1. Y2ZrN3 (space group I4/mmm): r²SCAN energy of formation -1.94 eV per atom
2. AgRhLa₂C (space group #123): r²SCAN energy of formation -0.42 eV per atom
3. PbZnCs₂ (space group #63): r²SCAN energy of formation -0.23 eV per atom
4. IrCa₆Sb₂ (space group #189): r2SCAN+rVV10 energy of formation -0.80 eV per atom
5. PtFeNb₆ (space group #200): r²SCAN energy of formation -0.23 eV per atom
6. La₂GeAt₂ (space group #166): r2SCAN+rVV10 energy of formation -1.34 eV per atom
7. AlCa₃Sb₃ (space group #62): r2SCAN+rVV10 energy of formation -1.02 eV per atom
8. OsYH₅ (space group #63): r²SCAN energy of formation -0.49 eV per atom
9. Hf3Pd2CuAl3 (space group P-62m): r²SCAN energy of formation -0.64 eV per atom
10. ZrDyLiS₄ (space group #74): r²SCAN energy of formation -1.99 eV per atom
11. MgCoCl₄·8H₂O (space group #2): r2SCAN+U+rVV10 energy of formation -1.23 eV per atom
12. Ca2Pd2Pt (space group C2/c): r²SCAN energy of formation -0.76 eV per atom
13. Ru₃Sc₃SiSb₂ (space group #189): r²SCAN energy of formation -0.89 eV per atom
14. RuFe₂Ti₃ (space group #123): r²SCAN energy of formation -0.42 eV per atom
15. CsNa2P (space group Pmmn): r2SCAN+rVV10 energy of formation -0.42 eV per atom
16. CuTaSi (space group #62): r²SCAN energy of formation -0.42 eV per atom
17. C₁₆H₁₂BrN (space group #5): r2SCAN+rVV10 energy of formation 0.07 eV per atom
18. RhCo₂Si₂ (space group #127): r²SCAN energy of formation -0.41 eV per atom
19. Mo₃LiCs₂F₁₂ (space group #166): r2SCAN+U energy of formation -2.92 eV per atom
20. Sn₄CuSr (space group #11): r²SCAN energy of formation -0.23 eV per atom
21. TiCrCuSe₄ (space group #74): r²SCAN energy of formation -0.93 eV per atom
22. Mn2Se3S (space group P-3m1): r2SCAN+rVV10 energy of formation -0.71 eV per atom
23. Ni₉Ti₂Sc (space group #123): r²SCAN energy of formation -0.43 eV per atom
24. Ni₁₄CrGe (space group #123): r²SCAN energy of formation -0.03 eV per atom